{"formula": "orthorhombic ZrTi₅Ga₂C₂", "sg": "Amm2", "xc": "r²SCAN", "formation energy [eV per atom]": -0.78}
{"formula": "monoclinic SrCaNi₄F₁₂", "sg": "C2/m", "xc": "TM", "formation energy [eV per atom]": -2.60}